Computed values

CHOH(ads) → CH(ads) + OH(ads) on CoSi2(111) with Si termination by RPBE//rev-vdW-DF2 (remark: not checked against measurements) -> reaction energy with each species adsorbed separately -0.24 eV
a shorted capacitor of wurtzite AlN (0001) between Al(111) electrodes, 6 cation planes thick, fcc Al strained to fit the film, abrupt single-domain model by r²SCAN+rVV10 (remark: not checked against measurements) -> mean cation–anion relative polar displacement along the plane normal in the bulk 0.59 Å
β-Si3N4(0001) surface with 6.0 NH2 and 6.0 NH groups per nm², Cl atom (bonded to 3 F, and to N of the surface) of intact adsorbed ClF3, coverage 0.67 per nm² by r²SCAN ΔSCF on r²SCAN+rVV10 geometries (remark: not checked against measurements; at best metastable, as a reacted form is lower; less sure, as electrons probably drifted into a level that the hole pulls down) -> EB(Cl 2p3/2) − EB(Cl 2p3/2 of Cl bonded to 3 F in gas-phase ClF3) -5.64 eV, final-state term of ΔBE(Cl 2p3/2) vs. gas-phase ClF3 (reference Cl bonded to 3 F) -2.66 eV
ZrCp(NMe2)3 adsorbed on amorphous SiO2 with 4.1 OH per nm², coverage 0.69 per nm², intact by r²SCAN+rVV10 (remark: this method missed its lab check; one small patch, and a learned potential made the glass; the surface is metastable, as it has a lower form; at best metastable, as a reacted form is lower in r2SCAN+rVV10) -> adsorption energy E_ads (negative = exothermic) -1.38 eV
gas-phase reaction [GaEtCl2]2 → 2 GaEtCl2 by a collision-limit estimate on CCSD(T)//PBE0-D3(BJ) (remark: not checked against measurements) -> log₁₀ of the upper-bound high-pressure-limit rate coefficient in s⁻¹ at 200 °C 8.1, log₁₀ of the upper-bound high-pressure-limit rate coefficient in s⁻¹ at 300 °C 10.2, log₁₀ of the upper-bound high-pressure-limit rate coefficient in s⁻¹ at 400 °C 11.6
diamond cubic Si [Fd-3m], Ge on Si's site next to N on Si's site, in its lowest form at each charge by DFT-HSE06 -> CTL (+1/0) referenced to the valence band edge, cell volume changed hydrostatically by -1.5% 0.378 eV, CTL (+1/0) referenced to the valence band edge, cell volume changed hydrostatically by +1.5% 0.288 eV, ε(+1/0) − E_VBM at -2% (001) biaxial strain, lowest-energy orientation 0.298 eV, ε(+1/0) − E_VBM at +2% (001) biaxial strain, lowest-energy orientation 0.080 eV, (+1/0) charge transition level above the VBM at -1% strain under uniaxial stress along [110], most favorable defect orientation 0.228 eV, (+1/0) charge transition level above the VBM at +1% strain under uniaxial stress along [110], most favorable defect orientation 0.224 eV
electron-induced loss of a singly charged fluorine cation from gas-phase InFBr leaving neutral InBr and 2 free electrons by PBE0-D3(BJ)//ωB97X-D3(BJ) (remark: not checked against measurements) -> Eth (thermochemical, 0 K) 20.16 eV
clean Rh(111), surface Rh atom (bonded to 9 Rh, and to N and Hf of the adsorbate; 0.2 Å above the adsorbate-free surface's top heavy atom; one of 3 alike) beside intact adsorbed Hf(NMe2)4, coverage 1.01 per nm² by r²SCAN on r²SCAN+rVV10 geometries -> ground-state Bader charge of Rh -0.02 e, q_Bader(Rh) with the core hole (hole charge included) -0.11 e
InGaZnO4 [P2/m], W on In's site, Ga and Zn ordered in rows, charge +3, on the In site with 6 O at 2.15 to 2.21 Å by DFT-r2SCAN -> q_Bader(O) averaged over 3 atoms 1.9 Å from the defect center -1.19 e, q_Bader(O) averaged over 3 atoms 2.0 Å from the defect center -1.26 e, q_Bader(In) averaged over 2 atoms 3.3 Å from the defect center 1.95 e, q_Bader(In) averaged over 3 atoms 3.4 Å from the defect center 1.94 e, q_Bader(O) averaged over 2 atoms 3.4 Å from the defect center -1.29 e, Bader atomic charge at a single In site (distance to defect centre: 3.5 Å) 1.95 e
reaction Ir(acac)3(g) + 5 AlH(CH3)2(g) → IrAl(s) + 4 AlH2(CH3)(g) + 3 CH2CCHCCH(g) + 6 CO(g) + 12 H2(g), acac: acetylacetonate by r²SCAN+rVV10//rev-vdW-DF2 (remark: this method missed its lab check, putting depositions too far uphill) -> electronic energy of reaction 25.28 eV, reaction free energy ΔG(T = 200 °C, pi = 1 bar for each gas) 9.37 eV, reaction free energy ΔG(T = 300 °C, pi = 1 bar for each gas) 6.73 eV, reaction free energy ΔG(T = 400 °C, pi = 1 bar for each gas) 4.09 eV
rutile GeO2 [P42/mnm], N on O's site, charge +2, spin 1/2, about C1 symmetry, nucleus: O with 3 Ge at 1.84 to 1.90 Å, 2.47 Å from the atom with the most spin by r²SCAN on HSE06 geometries (remark: this charge is never the stable one; in a test radical the isotropic part was over 25% off the all-electron value) -> a_iso(¹⁷O) -0.02 MHz, anisotropic ¹⁷O hyperfine coupling constant b (A∥ = a + 2b) -2.83 MHz
zinc-blende GaAs [F-43m], vacancy of As, charge +1, atom: Ga with 3 As at 2.40 Å, 2.9 Å from the defect by DFT-r2SCAN (remark: the vacancy's electrons may be shared out unevenly) -> ground-state Bader charge of Ga 0.61 e, Ga Bader charge variation ΔQ with respect to the perfect lattice -0.06 e
aqueous cleavage of the Sn-O bond of Sn(CH3)(OH)2-OSn(OH)2CH3 (a cluster model of a tin-oxo resist) by Cl⁻, 3 further explicit waters, etchant at 1 mol/L, a path on which the metal first binds the new group by ωB97M-V/SMD//B3LYP-D4 (remark: this method missed its lab check; includes the metal's uptake of water; the metal may hold too few waters; forms with a further bridge, which can be much lower, were left out) -> relative electronic energy of the pre-reactive complex (separated reactants set to zero) -63.1 kJ mol⁻¹, electronic energy of the Sn–Cl bond-forming first transition state with respect to the separated reactants -66.5 kJ mol⁻¹, ΔE_elec (separated reactants → INT, bond intact, new metal-bound group other than H2O) -99.9 kJ mol⁻¹, relative electronic energy of TS2 (Sn-O scission, separated reactants as zero) -57.9 kJ mol⁻¹, E_elec(PC) rel. to isolated reactants -72.7 kJ mol⁻¹
amorphous oxide of Ga and Zn in the atomic ratio 5:1, Ga atom (bonded to 5 O at 1.87 to 2.16 Å), defect-free, quenched sample 1 by DFT-r2SCAN (remark: such values missed their lab check; a learned potential made the glass) -> ⁷¹Ga quadrupolar coupling constant C_Q 15.7 MHz, asymmetry parameter of the nuclear quadrupole interaction 0.46
hydrogen impurity at the CSL Σ9 (221)[1-10] symmetric tilt boundary in fcc copper, one solute atom per 0.77 nm² by DFT-PBEsol (remark: only its sign in r2SCAN was checked against measurements) -> Rice-Wang change in work of separation per solute atom, solute at its most stable site on either fracture surface (negative if embrittling) -0.53 eV
the gas-phase dissociation CuBr2⁻ → CuBr + Br⁻ by ωB97M-V//ωB97X-D3(BJ) (remark: not checked against measurements; the double hybrid and the other functionals disagree) -> energy of dissociation at 0 K 2.95 eV
α-germanium telluride, point defect Si(i) by DFT-HSE06 (remark: a lower state may be missing; spin-orbit coupling matters here, and is left out; may be too deep; a charge may not be stable; a less sure level; this method missed its lab check) -> (2+/-) defect level above the top of the valence band 0.26 eV, (2+/-) defect level below the bottom of the conduction band 0.47 eV
Mo in place of one Ti atom 1.3 Å below the Al-terminated Al3Ti(110) surface by RPBE on rescaled rev-vdW-DF2 geometries (remark: the same calculation in rev-vdW-DF2 missed its lab check on pure metals) -> substitution energy E_sub (Mo on the Ti site, elemental solid reference states) 0.07 eV, segregation energy relative to the equivalent site 4.0 Å below the surface (negative if this site is favored) -0.06 eV
zinc-blende AlAs [F-43m], vacancy of As next to interstitial H, in its lowest form at each charge by DFT-r2SCAN (remark: not checked against measurements) -> relaxation volume at charge -1, Fermi level at the top of the valence band -17.4 Å3, relaxation volume for q = -1, EF at the CBM -14.3 Å3, minimum dE_f/dε over defect orientations for biaxial tensile strain in the (001) plane, q = -1, EF at the VBM 86 meV/%, maximum dE_f/dε over defect orientations for biaxial tensile strain in the (001) plane, q = -1, EF at the VBM 88 meV/%, lowest slope of formation energy vs. tensile strain among defect orientations, uniaxial stress along [110], charge -1, Fermi level at the valence band maximum -30 meV/%, formation energy change per unit tensile strain under [110] uniaxial stress, highest value over orientations, q = -1, EF at the valence band maximum 114 meV/%
bare monoclinic WO3(001), reaction MoO2Cl2 → MoO2Cl* + Cl* (dissociative adsorption), 1.08 nm² cell by RPBE//r²SCAN+rVV10 (remark: not checked against measurements) -> adsorption energy before reaction (negative if bound) 0.25 eV, energy of reaction, from isolated reactants to product 1.07 eV
the reaction CH2CH* → C2H2* + H* on Si-terminated tetragonal WSi2(112) by rev-vdW-DF2 -> length of the breaking C-H bond in the transition state 1.17 Å, magnitude of the TS imaginary frequency with the slab atoms held fixed 396 1/cm, net Bader charge of the adsorbate at the transition state -1.59 e, ZPE difference between transition state and initial state -0.07 eV
the reaction C2H5* + O* → C2H4* + OH* on Ru(10-15) by rev-vdW-DF2 (remark: this method missed its lab check) -> E_act vs. separately adsorbed reactants 1.36 eV
amorphous HfO2 with 6.7 OH per nm², reaction WF6 → WF5* + F*, 1.19 nm² cell by r²SCAN+rVV10 (remark: one patch of a glass that a learned potential made; other bonds change too) -> W–O separation at the saddle point for the bond that forms 1.80 Å, F–Hf separation at the saddle point for the bond that forms 1.99 Å, W–F separation at the saddle point for the bond that breaks 2.78 Å, TS imaginary frequency (lower bound) 57 1/cm
gas-phase reaction Ni(CH2CHCH2)2 → Ni + CH2CHCH2CH2CHCH2 by transition-state theory on ωB97M-V//PBE0-D3(BJ) with Lindemann falloff (remark: this method missed its lab check on main-group rates; the saddle lies below the separated products; unsure, as CCSD(T) disagrees; a ground state's spin is unsure; the products need a change of spin) -> decadic logarithm of the maximum rate coefficient in s⁻¹ at 300 °C in 100 Pa of N2 -4.4